Simulation summary

RbVOBrCl₃ (P1, triclinic)
functional: PBEsol
isotropic shear modulus μ (Hill approximation): 4.09 GPa
polycrystalline Young's modulus (Hill): 10.44 GPa
highest Γ-point phonon frequency of the simulation cell: 1031 cm⁻¹
enthalpy of mixing ΔH_mix from the C2 end members RbVOBr₄ and RbVOCl₄: 2.147 meV per atom
Poisson's ratio (Voigt–Reuss–Hill average): 0.277
polycrystalline P-wave velocity: 2.079 km/s

K4Na2Li2TeSe3 (Fmm2)
functional: PET-OMat-S (machine-learned potential)
isotropic shear modulus μ (Hill approximation): 11.27 GPa
polycrystalline Young's modulus (Hill): 28.52 GPa
highest Γ-point phonon frequency of the simulation cell: 292.1 cm⁻¹
enthalpy of mixing ΔH_mix from the P-4m2 end members K₂NaLiTe₂ and K₂NaLiSe₂: 8.270 meV per atom
Poisson's ratio (Voigt–Reuss–Hill average): 0.266
polycrystalline P-wave velocity: 3.573 km/s

Ta₂Nb₄AsP₅ (Cm, monoclinic)
functional: SevenNet-0 (machine-learned potential)
isotropic shear modulus μ (Hill approximation): 67.43 GPa
polycrystalline Young's modulus (Hill): 180.2 GPa
Poisson's ratio (Voigt–Reuss–Hill average): 0.337
polycrystalline P-wave velocity: 5.809 km/s
polycrystalline shear wave velocity: 2.884 km/s
ΘD (elastic): 378.9 K

TiVW6 (P4/mmm)
functional: PET-MAD-S 1.6 (machine-learned potential)
isotropic shear modulus μ (Hill approximation): 97.68 GPa
polycrystalline Young's modulus (Hill): 254.4 GPa
C11: 346.0 GPa
C12: 147.0 GPa
C13: 152.2 GPa
C33: 338.0 GPa

Sn₇S₃Se₄ (R3m, rhombohedral)
functional: PET-OMAD-S (machine-learned potential)
isotropic shear modulus μ (Hill approximation): 22.95 GPa
polycrystalline Young's modulus (Hill): 60.40 GPa
C11: 84.15 GPa
C12: 30.18 GPa
C13: 48.11 GPa
C33: 70.43 GPa

Sn2Zn2Se3Te (C2)
functional: MACE-MPA-0 (machine-learned potential)
remark: doubtful: it relaxed to a cell whose proportions differ from the given one's by over 8%
isotropic shear modulus μ (Hill approximation): 8.92 GPa
polycrystalline Young's modulus (Hill): 23.14 GPa
Poisson's ratio (Voigt–Reuss–Hill average): 0.297
polycrystalline P-wave velocity: 2.420 km/s
polycrystalline shear wave velocity: 1.301 km/s
ΘD (elastic): 141.0 K

YNiAuZn (R3m, rhombohedral)
functional: SevenNet-l3i5 (machine-learned potential)
isotropic shear modulus μ (Hill approximation): 29.34 GPa
polycrystalline Young's modulus (Hill): 79.54 GPa
C11: 148.2 GPa
C12: 94.47 GPa
C13: 70.76 GPa
C33: 96.19 GPa

BaRh₂O₆ (P-31m, trigonal)
functional: r2SCAN
isotropic shear modulus μ (Hill approximation): 33.81 GPa
polycrystalline Young's modulus (Hill): 90.61 GPa
C11: 203.3 GPa
C12: 124.6 GPa
C13: 50.83 GPa
C33: 95.46 GPa

MgLaNO (Pmc2₁, orthorhombic)
functional: PBEsol
isotropic shear modulus μ (Hill approximation): 26.88 GPa
polycrystalline Young's modulus (Hill): 72.93 GPa
Poisson's ratio (Voigt–Reuss–Hill average): 0.356
polycrystalline P-wave velocity: 4.924 km/s
polycrystalline shear wave velocity: 2.325 km/s

Cd₅SSe₂Te₂ (R3m, rhombohedral)
functional: PET-OMAD-S+D3(BJ) (machine-learned potential)
isotropic shear modulus μ (Hill approximation): 13.44 GPa
polycrystalline Young's modulus (Hill): 37.11 GPa
C11: 75.15 GPa
C12: 42.11 GPa
C13: 37.53 GPa
C33: 82.83 GPa

In2Ga5As7 (R3m)
functional: MACE-MPA-0+D3(BJ) (machine-learned potential)
isotropic shear modulus μ (Hill approximation): 27.80 GPa
polycrystalline Young's modulus (Hill): 72.94 GPa
C11: 109.3 GPa
C12: 44.44 GPa
C13: 37.76 GPa
C33: 123.5 GPa

half-Heusler ScPdBi
functional: PBEsol
isotropic shear modulus μ (Hill approximation): 41.28 GPa
polycrystalline Young's modulus (Hill): 108.7 GPa
C11: 143.9 GPa
C12: 75.79 GPa
C44: 46.94 GPa
Poisson's ratio (Voigt–Reuss–Hill average): 0.316